clean Ru(0001), tricarbonyl(trimethylenemethane)ruthenium adsorbed on a full inhibitor layer of methanesulfonic acid (bound by MeSO3H → CH3SO3* + ½ H2; 5.7 per nm²), 1.57 nm² slab cell, gas phase at 10 Pa; transition-state theory on r2SCAN+rVV10 (remark: not checked against measurements; with estimated vibrations); base-10 logarithm of the equilibrium fractional coverage of the intact adsorbate at 250 °C, without reactions: -10.5
TiN(100) (clean surface), H2 adsorbed on a full inhibitor layer of hexamethyldisilazane (bound by SiMe3(NHSiMe3) → Si2C6H18N* + ½ H2; 1.7 per nm²), 1.78 nm² slab cell, gas phase at 10 Pa; transition-state theory on optB88-vdW//r2SCAN+rVV10 (remark: r2SCAN+rVV10 missed its lab check on layers' densities and losses); base-10 logarithm of the equilibrium fractional coverage of the intact adsorbate at 250 °C, without reactions: -6.1
amorphous Al2O3 with 7.2 OH per nm², MoO2Cl2 adsorbed on a full inhibitor layer of 1-octanethiol (bound by OctSH + OH* → C8H17S* + H2O; 4.5 per nm²), 1.11 nm² cell, gas at 10 Pa; transition-state theory on HSE06-D3(BJ)//r2SCAN+rVV10 (remark: not checked against measurements; one patch of a glass that a learned potential made; the slab has a lower form; with estimated vibrations); base-10 logarithm of the equilibrium fractional coverage of the intact adsorbate at 400 °C, without reactions: -10.0
amorphous Ta2O5 with 4.7 OH/nm², tricarbonyl(cycloheptatriene)molybdenum adsorbed, 1.27 nm² slab cell, gas phase at 10 Pa; transition-state theory on rev-vdW-DF2//r2SCAN+rVV10 (remark: not checked against measurements; one patch of a glass that a learned potential made; the slab has a lower form); base-10 logarithm of the equilibrium fractional coverage of the intact adsorbate at 250 °C, without reactions: -3.9
amorphous SiO2 with 4.1 OH/nm², Si3H8 adsorbed, 1.45 nm² slab cell, gas phase at 10 Pa; transition-state theory on optB88-vdW//r2SCAN+rVV10 (remark: not checked against measurements; one patch of a glass that a learned potential made; the slab has a lower form); base-10 logarithm of the equilibrium fractional coverage of the intact adsorbate at 250 °C, without reactions: -5.2
clean W(110), tetrakis(dimethylamido)zirconium adsorbed on a full inhibitor layer of (dimethylamino)trimethylsilane (bound by SiMe3(NMe2) → SiC5H14N* + ½ H2; 2.0 per nm²), less one molecule per cell,, 1.48 nm² slab cell, gas phase at 10 Pa; transition-state theory on optB88-vdW//r2SCAN+rVV10 (remark: not checked against measurements; with estimated vibrations); base-10 logarithm of the equilibrium fractional coverage of the intact adsorbate at 250 °C, without reactions: -1.1
m-ZrO2(-111) hydroxylated with 4.5 bridging OH nm⁻², bis(ethylcyclopentadienyl)ruthenium adsorbed on a full inhibitor layer of acetic acid (bound by AcOH + OH* → C2H3O2* + H2O; 4.5 per nm²), 1.33 nm² slab cell, gas phase at 10 Pa; transition-state theory on r2SCAN+rVV10 (remark: not checked against measurements; with estimated vibrations); base-10 logarithm of the equilibrium fractional coverage of the intact adsorbate at 250 °C, without reactions: -5.8
amorphous Si3N4 with 4.3 NH2 and 4.3 NH per nm², (dimethylamino)dimethyl(3,3,3-trifluoropropyl)silane adsorbed, 1.16 nm² cell, gas at 10 Pa; transition-state theory on HSE06-D3(BJ)//r2SCAN+rVV10 (remark: not checked against measurements; one patch of a glass that a learned potential made; the slab has a lower form); base-10 logarithm of the equilibrium fractional coverage of the intact adsorbate at 250 °C, without reactions: -6.9
clean Mo(110), tricarbonyl(cycloheptatriene)molybdenum adsorbed on a full inhibitor layer of 3-hexyne (bound by hexyne → C6H9* + ½ H2; 3.3 per nm²), less one molecule per cell,, 1.54 nm² slab cell, gas phase at 10 Pa; transition-state theory on rev-vdW-DF2//r2SCAN+rVV10 (remark: not checked against measurements; with estimated vibrations); base-10 logarithm of the equilibrium fractional coverage of the intact adsorbate at 250 °C, without reactions: -11.5
amorphous MoO3 with 4.1 OH per nm² (a model of molybdenum's native oxide), MoO2Cl2 adsorbed, 1.46 nm² cell, gas at 10 Pa; transition-state theory on rev-vdW-DF2//r2SCAN+rVV10 (remark: not checked against measurements; one patch of a glass that a learned potential made); base-10 logarithm of the equilibrium fractional coverage of the intact adsorbate at 250 °C, without reactions: -7.2
amorphous WO3 with 4.1 OH per nm² (a model of tungsten's native oxide), bis(cyclopentadienyl)dimethylhafnium adsorbed, 1.46 nm² cell, gas at 10 Pa; transition-state theory on optB88-vdW//r2SCAN+rVV10 (remark: not checked against measurements; one patch of a glass that a learned potential made); base-10 logarithm of the equilibrium fractional coverage of the intact adsorbate at 250 °C, without reactions: -4.2
Si(100)-(2×1):Cl with one Cl per dimer atom, (dimethylamino)trimethylsilane adsorbed, 1.18 nm² slab cell, gas phase at 10 Pa; transition-state theory on optB88-vdW//r2SCAN+rVV10 (remark: not checked against measurements); base-10 logarithm of the equilibrium fractional coverage of the intact adsorbate at 250 °C, without reactions: -7.6